Simulation summary

Compound, Symmetry, System, Functional, Theoretical smallest direct gap [eV], experiment
ZnTa₂O₆ (zinc tantalate), Imm2, "(100) slab, 5.6 Å thick film", r²SCAN+rVV10, 4.192, bulk ZnTa2O6 (Pbcn): band gap = 4.36 eV